First-principles data

TiN(001)–amorphous HfO₂–TiN(001) junction, Ti atom (bonded to 1 O at 2.05 Å and 5 N at 2.08 to 2.12 Å; bonded to the added O; 2.1 Å into the electrode from the electrode's outer plane) at O on N's site (in the electrode's outer plane) in a stack by LAK ΔSCF on r²SCAN geometries (remark: atoms' shifts narrowly missed their lab check; one small model of the interface; the stack has a lower, rebuilt form) -> change in the same atom's Ti 2p binding energy on introducing the defect 0.12 eV
anatase (TiO₂), Ti vacancy adjacent to an O vacancy (VTi–VO), charge -2, atom: Ti with 5 O at 1.78 to 1.95 Å, 2.2 Å from the defect by r²SCAN ΔSCF (remark: such values missed their lab check, which had only other elements; HSE06 may give another structure) -> Ti 2p core-electron binding energy shift (ΔCEBE) relative to the pristine lattice -0.52 eV, initial-state Ti 2p binding-energy shift with respect to the pristine crystal -0.73 eV, final-state contribution to the Ti 2p core-level shift relative to the perfect crystal 0.21 eV